Calculated properties

| Crystal | Symmetry | System | Theory | Remark | Result |
|---|---|---|---|---|---|
| monoclinic AuScCl4 (gold scandium chloride) | C2/m | - | PBE+D3(BJ) | - | mean distance from the Cl site to its first shell of neighbours 2.550 Å |
| Sn2Ge2Se5S3 | - | 2D slab, ε_biax = -2.4% in plane | GLLB-SC | - | mean electron effective mass 0.37 electron masses |
| tetragonal ScAlN2 (scandium aluminum nitride) | I41/amd | at a pressure of 9 GPa | PBE | - | density 4.249 g/cm³; mean distance to the nearest neighbour 2.026 Å; shortest distance from Al to another atom 1.978 Å |
| orthorhombic CuSnO2 (copper tin oxide) | Imma | - | PBE+D3(BJ) | not the ground state | volume 16.7 Å³ per atom |
| cubic SrZrO3 | Pm-3m | - | PBE | - | lowest optical phonon at the zone centre (negative if imaginary) -68.50 cm⁻¹ |
| orthorhombic InAlBN3 | Cmcm | - | r2SCAN+rVV10 | - | calculated smallest direct gap 1.560 eV |
| marcasite FeS2 | Pnnm | ε = +1.6% along [001], all other strain components zero | PBE | - | mean distance to the nearest neighbour 2.231 Å; shortest distance from S to its first shell of neighbours 2.231 Å; longest distance from S to its first shell of neighbours 2.271 Å |
| Janus SnSSe | - | - | HSE06@PBE | - | calculated smallest direct gap 1.982 eV |
| hexagonal GaNbC2 (gallium niobium carbide) | P63mc | - | r²SCAN | - | volume 13.5 Å³ per atom |
| tetragonal Cu2ZnSnO4 (copper zinc tin oxide) | P4mm | at a pressure of 3 GPa | r2SCAN+D3(BJ) | - | density of states within about 0.2 eV of the Fermi level 0.244 states/eV per atom |
| orthorhombic Pb3ZrTi2O9 (lead zirconium titanium oxide) | Cmm2 | shear strain of +6.75% between the [010] and [100] directions | PBE+U | doubtful | hole mass (harmonic mean over directions) 0.632 m_e |
| HfSnS4 | P-3m1 | at 1 GPa | GLLB-SC | - | hole mass (harmonic mean over directions) 0.692 m_e |
| trigonal Li4Ga4S3Se5 | P3m1 | in the In4Ga4S3Se5 lattice | PBE+D3(BJ) | - | mean distance to the nearest neighbour 2.443 Å; mean distance from the Li site to its 4 nearest neighbours 2.454 Å |
| Ge2Sb2Te | - | sheet | MACE-MPA-0 (machine-learned potential) | - | formation energy 0.22 eV per atom |
| hexagonal Cu4S2TeSe | P-6m2 | - | AM05 | doubtful: it includes the strain energy of another functional's geometry | formation energy 0.00 eV per atom |
| HfSSe | - | 2D slab | r²SCAN | - | lattice constant a 3.703 Å; lattice constant b 12.81 Å; mean distance to the nearest neighbour 2.578 Å; height between the outermost atoms 3.283 Å; shortest distance from Se to its first shell of neighbours 2.657 Å; longest distance from Se to its first shell of neighbours 2.677 Å |
| orthorhombic InAlPAs | Pmm2 | - | PBE0@PBE | - | calculated smallest direct gap 2.259 eV |
| orthorhombic intermetallic Ta4NiAl11 | C222 | biaxially strained by -2% in the (001) plane | LDA | - | volume 14.5 Å³ per atom |
| zinc-blende ZnS | F-43m | biaxially strained by +1% in the (111) plane | Stillinger-Weber (force field) | - | energy relative to the unstrained cell 1.159 meV/atom; mean in-plane stress, positive in tension 0.922 GPa |
| monoclinic Sc5GaN6 (scandium gallium nitride) | C2/m | in the Sc5InN6 lattice | PBEsol | doubtful: the gap is so narrow that the bands may be inverted | mean electron effective mass 0.23 electron masses |
| rhombohedral CaAl2ZrO6 (calcium aluminum zirconium oxide) | R32 | - | PBEsol | - | hole mass (harmonic mean over directions) 0.972 m_e |
| orthorhombic Li2ZnFeF7 (lithium zinc iron fluoride) | Ima2 | - | PBE+U | - | net magnetic moment 0.00 μB per atom |
| Ge9C | Cm | - | PET-MAD-S 1.6 (machine-learned potential) | - | volume 20.3 Å³ per atom |
| TiTaO4 | Cmmm | at 2.5 GPa | PBEsol | - | density of states within about 0.2 eV of the Fermi level 0.548 states/eV per atom; spin polarisation near the Fermi level 31.88 %; largest spin moment on one atom 0.309 μB |